{"compound": "Si substituting for Al at the Σ5 (210)[001] symmetric tilt grain boundary in L1_2-Al3Sc", "system": "1 solute atom per 1.12 nm²", "method": "DFT (PBEsol)", "remark": "not checked against measurements", "solute binding energy at the most stable site relative to a substitutional site in bulk Al3Sc, negative if bound [eV]": -0.46}